harmonic transition-state theory on RPBE//rev-vdW-DF2 gives MoCl₄(ads) → MoCl₃(ads) + Cl(ads) on Mo(110) at an O precoverage of 6.2 nm⁻² (supercell area of 1.12 nm²) (remark: the layer rearranges into a higher form than its reference, and a lower one may exist; may be too fast, as any rise to the separated fragments isn't counted) a log10 of the reaction probability per collision from the gas (300 °C, if the layer doesn't block it) of 0.0.
DD-PBE0 on HSE06 geometries gives a Cu_Zr center in monoclinic zirconia (charge -2, spin 1/2, about C1 symmetry, nucleus: Zr with 7 O at 1.99 to 2.29 Å, 3.75 Å from the atom with the most spin) a net spin on the atom (in its Voronoi cell) of 0.006 electrons.
r2SCAN+rVV10 predicts that methanol on the bare GaN(10-10) surface (1.01 intact molecules per nm²) (remark: at best metastable, as a reacted form is lower in r2SCAN+rVV10) has a shortest bond from adsorbate O to surface Ga of 2.04 Å, a largest change in C-O bond length on adsorption of 0.029 Å, a largest change in O-H bond length on adsorption of 0.012 Å and a largest change in C-H bond length on adsorption of -0.006 Å.
rev-vdW-DF2 gives dissociation of adsorbed Al(N(CH₃)₂) into adsorbed Al and adsorbed N(CH₃)₂ on Al/Rh-terminated RhAl(110) a Al-N distance in the transition state (breaking bond) of 2.66 Å, a magnitude of the transition state's imaginary frequency (rigid slab) of 190 cm-1, a net Bader charge on the adsorbate in the transition state of 0.36 e and a zero-point correction to the forward barrier of -0.04 eV.
r2SCAN+rVV10 predicts that wurtzite-type GaN containing Hf at 12.5% of cation sites and charge-balancing cation vacancies at 4.17% of cation sites (zero stress, one Ga₄₀Hf₆N₄₈ special quasirandom structure (SQS)) has a volume per cation site of 23.38 Å³, a c/a ratio of 1.593 and a mean internal parameter u of 0.3875.
RPBE on r2SCAN geometries gives the I2 stacking fault on (0001) in zirconium (P6₃/mmc, hexagonal) (normal strain of −3% across the plane (negative = compressive), σ⊥ held at the resulting value and its work included) (remark: not checked against measurements) a fault energy of 240 mJ/m².
CCSD(T)//ωB97X-D3(BJ) predicts that the gas-phase dissociation HfH2F → HfHF + H (remark: not checked against measurements; a structure keeps a stray imaginary mode) has a bond dissociation energy at 0 K of 3.12 eV.
rev-vdW-DF2//r2SCAN+rVV10 gives SiMe3(NHSiMe3) adsorbed on 4H-SiC(0001), with one H on each top Si atom (0.64 intact molecules per nm²) (remark: not checked against measurements) an adsorption energy (negative if bound) of -0.40 eV.
HSE06 on r2SCAN geometries predicts that an O atom (bonded to 2 In and 1 Ga; 1.66 Å from the defect) at interstitial H (charge -1; as a hydroxyl; nearest metals Ga at 2.4 Å, In at 2.6 Å, In at 2.6 Å, In at 2.6 Å and In at 2.9 Å) in amorphous mixed oxide of indium, gallium and zinc in the atomic proportions 2:2:1 (remark: such values missed their lab check; a learned potential made the glass; it may ionize in a larger cell; metals trap two of the electrons, and in HSE06 such forms are almost never as stable as charge +1) has a quadrupole coupling C_Q of ¹⁷O of 4.50 MHz.
PBEsol ΔSCF on r2SCAN+rVV10 geometries gives a surface Ti atom (bonded to 8 Si, and to F of the adsorbate; level with the adsorbate-free surface's top heavy atom) beside intact adsorbed hexafluoroacetylacetone (enol) on pristine (001) facet of C54-type TiSi₂ (surface concentration Γ = 0.64 nm⁻²) (remark: its lab check passed, but had no case like this; the thin slab distorts; the surface is metastable, as it has a lower form) a core-level Ti 2p3/2 binding-energy shift (relative to the substrate's own line) of 0.50 eV.
optB88-vdW on rev-vdW-DF2 geometries gives an ordered monolayer of the alkyne C6H10 (R-C≡CH → RCC* + ½ H2, R = butyl) on pristine Co(0001) (5.44 molecules per square nanometre, with 2 in the computational cell) (remark: this kind of calculation missed its lab check; such changes were mostly too negative; noisy by about 0.05 eV) a change in work function on coating of -1.37 eV.
r2SCAN+rVV10 with PBEsol's Born charges and ε∞ predicts that TiO₂ (rutile) ((101) film at -2% biaxial strain, space group P21/c, the ideal rutile cell's axes, single domain at 0 K and fixed strain) (remark: this method missed its lab check; functionals disagree over twofold along one direction; undoped rutile TiO2 comes out much too soft) has a lowest principal static permittivity of 147, a middle principal static permittivity of 161 and a highest principal static permittivity of 296.